Calculated properties

Calculations on AgCo4 intermetallic (I4/m, #87) (under biaxial strain of +3% in the (001) plane, other dimensions fixed) with PBEsol+DMFT yield a largest local d moment surviving at long times in the paramagnet of 1.153 μ_B, an instantaneous d-shell moment (maximum over sites) of 1.722 μ_B and a quasiparticle mass renormalization of 3.287.
With PBEsol+DMFT, we obtain for SrCoMgGa2 intermetallic (P4/mmm, #123) a largest local d moment surviving at long times in the paramagnet of 0.190 μ_B, an instantaneous d-shell moment (maximum over sites) of 1.333 μ_B and a quasiparticle mass renormalization of 1.185.
Calculations on Rb2MoOCl5 (I4mm) (+2% biaxial strain in the (110) plane, other dimensions held) with PBEsol+DMFT yield a largest local d moment surviving at long times in the paramagnet of 0.935 μ_B and an instantaneous d-shell moment (maximum over sites) of 1.737 μ_B.
With PBEsol+DMFT, we obtain for Mn2Fe5Zn intermetallic (I4/mmm, #139) a largest local d moment surviving at long times in the paramagnet of 1.743 μ_B and an instantaneous d-shell moment (maximum over sites) of 2.271 μ_B.
With PBEsol+DMFT, we obtain for the scandium iridium cobalt silicide ScIrCoSi (F-43m, #216) a largest local d moment surviving at long times in the paramagnet of 0.744 μ_B, an instantaneous d-shell moment (maximum over sites) of 1.505 μ_B and a quasiparticle mass renormalization of 2.364.
With PBEsol+DMFT, we obtain for the manganese osmium silicide MnOsSi2 (P21, #4) a largest local d moment surviving at long times in the paramagnet of 1.117 μ_B, an instantaneous d-shell moment (maximum over sites) of 2.170 μ_B and a quasiparticle mass renormalization of 2.075.
Calculations on the ruthenium selenide RuSe4 (C2/m, #12) with PBEsol+DMFT yield a largest local d moment surviving at long times in the paramagnet of 0.043 μ_B, an instantaneous d-shell moment (maximum over sites) of 1.368 μ_B and a quasiparticle mass renormalization of 1.064.
With PBEsol+DMFT, we obtain for Mn5Ga intermetallic (Cmmm, #65) a largest local d moment surviving at long times in the paramagnet of 2.770 μ_B and an instantaneous d-shell moment (maximum over sites) of 3.118 μ_B.
With PBEsol+DMFT, we obtain for MnCr3Ga4 (P4/mmm) a largest local d moment surviving at long times in the paramagnet of 2.741 μ_B and an instantaneous d-shell moment (maximum over sites) of 3.196 μ_B.
With PBEsol+DMFT, we obtain for the manganese platinum cobalt germanide MnPtCoGe (F-43m, #216) a largest local d moment surviving at long times in the paramagnet of 3.733 μ_B and an instantaneous d-shell moment (maximum over sites) of 3.852 μ_B.
With PBEsol+DMFT, we obtain for VRuCoPd intermetallic (Pmmm, #47) a largest local d moment surviving at long times in the paramagnet of 0.532 μ_B, an instantaneous d-shell moment (maximum over sites) of 1.876 μ_B and a quasiparticle mass renormalization of 1.599.
With PBEsol+DMFT, we obtain for LaCoPb6 intermetallic (P4/mmm, #123) a largest local d moment surviving at long times in the paramagnet of 0.599 μ_B, an instantaneous d-shell moment (maximum over sites) of 1.482 μ_B and a quasiparticle mass renormalization of 1.434.